First-principles data

La2CdMnO6 (R-3) by PBE+U => unit cell dimension a 5.854 Å, lattice parameter c 13.56 Å
Y2CdZrO6 (P2_1/c) by DFT-PBE (remark: doubtful) => directional harmonic mean hole mass ⟨1/m_h*⟩⁻¹ 1.290 m_e
Mg2SnGeO6 (R3), at 8 GPa by SevenNet-0 (machine-learned potential) => V/N 10.4 Å3/atom
ordered Sc0.5Al0.5N (R-3m) by DFT (r2SCAN) (remark: without LO-TO splitting) => highest optical phonon frequency at Γ 762 cm^-1